When tetragonal SnPtO4 in #109 is calculated with DFT (LDA), the volume per atom is 11.0 Å³ per atom.

When monoclinic K3Bi3TeS2Se3 in #8 is calculated with DFT-r2SCAN, the volume per atom is 30.5 Å³ per atom.

We ran SCAN+rVV10 on 211 MAX phase vanadium aluminium carbide and found that its volume per atom is 11.7 Å³ per atom.

We ran PET-OMat-S (machine-learned potential) on monoclinic CsRb3Au2HCl in #6 and found that its volume per atom is 40.4 Å³ per atom.

We ran PET-OMAD-S (machine-learned potential) on hexagonal Zr2PtPdGe2 in #187 and found that its volume per atom is 16.9 Å³ per atom.

We ran rev-vdW-DF2 on triclinic NbS2F2 in #2 (at 2 GPa) and found that its volume per atom is 15.9 Å³ per atom.

When orthorhombic VWMoSi6 in #42 is calculated with r2SCAN+SOC, the volume per atom is 13.1 Å³ per atom.

When Bi8Pd3Rh in C2/m is calculated with r2SCAN+D3(BJ)-ATM, the volume per atom is 24.5 Å³ per atom.

When TaTiB4 in P6/mmm is calculated with mBEEF, the volume per atom is 8.7 Å³ per atom.

We ran vdW-DF3-opt1 on Sn2S2SeTe in P3m1 and found that its volume per atom is 25.5 Å³ per atom.

We ran DFT-PBEsol on cubic Pt7Pd in #225 and found that its volume per atom is 14.9 Å³ per atom.

When Zn2OSe in I-42d is calculated with DFT-r2SCAN, the volume per atom is 16.4 Å³ per atom.

We ran DFT-HSE06 on trigonal LiPd2Cu9 in #164 and found that its volume per atom is 12.7 Å³ per atom.

We ran r2SCAN+D3(BJ)-ATM on IBr3 in P-1 (at 3 GPa) and found that its volume per atom is 30.0 Å³ per atom.

We ran HSEsol on cubic CaYCuSi in #216 and found that its volume per atom is 21.1 Å³ per atom.

We ran DFT-HSE06 on rhombohedral PdAlO2 in #166 and found that its volume per atom is 10.3 Å³ per atom.